Calculated properties

crystal, symmetry, theory, result
Bi6GeTe10, R-3m, r2SCAN+rVV10, average self-force constant of Bi 73 N/m; average self-force constant of Ge 34 N/m; average self-force constant of Te 68 N/m
Ba4Ir6O19, I23, r²SCAN, average self-force constant of Ba 90 N/m; average self-force constant of Ir 642 N/m; average self-force constant of O 212 N/m
BaP4Te2, Pnma, r2SCAN+rVV10, average self-force constant of Ba 48 N/m; average self-force constant of P 198 N/m; average self-force constant of Te 78 N/m
Ba8V7O22, C2/m, r2SCAN+U, average self-force constant of Ba 94 N/m; average self-force constant of V 525 N/m; average self-force constant of O 185 N/m
CsAg(NO3)2, C2/m, r²SCAN, average self-force constant of Cs 28 N/m; average self-force constant of Ag 58 N/m; average self-force constant of N 916 N/m; average self-force constant of O 367 N/m
famatinite Cu3SbS4, -, r²SCAN, average self-force constant of Cu 64 N/m; average self-force constant of Sb 195 N/m; average self-force constant of S 127 N/m
Ca6Al7O16, I-43d, r²SCAN, average self-force constant of Ca 114 N/m; average self-force constant of Al 458 N/m; average self-force constant of O 252 N/m
gamma-AgI, -, r2SCAN+rVV10, average self-force constant of Ag 41 N/m; average self-force constant of I 68 N/m
CoU2S5, C2/c, r²SCAN, average self-force constant of Co 95 N/m; average self-force constant of U 144 N/m; average self-force constant of S 109 N/m
SrCdAsH, P6_3mc, r²SCAN, average self-force constant of Sr 65 N/m; average self-force constant of Cd 92 N/m; average self-force constant of As 113 N/m; average self-force constant of H 46 N/m
ZrCuSiAs-type LaMnAsO, P4/nmm, r²SCAN, average self-force constant of La 171 N/m; average self-force constant of Mn 111 N/m; average self-force constant of As 118 N/m; average self-force constant of O 132 N/m
Ag3Ga2AlSe6, I-4, r²SCAN, average self-force constant of Ag 46 N/m; average self-force constant of Ga 150 N/m; average self-force constant of Al 165 N/m; average self-force constant of Se 132 N/m
HfV2O7, Pa-3, r²SCAN, average self-force constant of Hf 328 N/m; average self-force constant of V 803 N/m; average self-force constant of O 251 N/m
YSeF, P21/m, r²SCAN, average self-force constant of Y 152 N/m; average self-force constant of Se 100 N/m; average self-force constant of F 106 N/m
La2MnZrS6, P2_1/c, r²SCAN, average self-force constant of La 104 N/m; average self-force constant of Mn 68 N/m; average self-force constant of Zr 169 N/m; average self-force constant of S 102 N/m
BaMn(SeO4)2, R-3, r2SCAN+U, average self-force constant of Ba 64 N/m; average self-force constant of Mn 128 N/m; average self-force constant of Se 944 N/m; average self-force constant of O 254 N/m
ZnS, P63mc, r²SCAN, average self-force constant of Zn 113 N/m; average self-force constant of S 156 N/m
KBa4Bi3O, I4/mcm, r2SCAN+rVV10, average self-force constant of K 29 N/m; average self-force constant of Ba 65 N/m; average self-force constant of Bi 59 N/m; average self-force constant of O 72 N/m
Ga4V2O9, P-3c1, r2SCAN+U, average self-force constant of Ga 260 N/m; average self-force constant of V 320 N/m; average self-force constant of O 220 N/m
CrSnO4, C2/m, r2SCAN+U, average self-force constant of Cr 353 N/m; average self-force constant of Sn 414 N/m; average self-force constant of O 234 N/m
LaOTeSe2, P4/nmm, r²SCAN, average self-force constant of La 166 N/m; average self-force constant of O 123 N/m; average self-force constant of Te 102 N/m; average self-force constant of Se 73 N/m
VSbSe3, Pnma, r2SCAN+rVV10, average self-force constant of V 159 N/m; average self-force constant of Sb 113 N/m; average self-force constant of Se 115 N/m
G-phase Mn6Ni16Si7, -, r²SCAN, average self-force constant of Mn 88 N/m; average self-force constant of Ni 176 N/m; average self-force constant of Si 202 N/m
Y3Sb5O12, I-43m, r²SCAN, average self-force constant of Y 219 N/m; average self-force constant of Sb 313 N/m; average self-force constant of O 185 N/m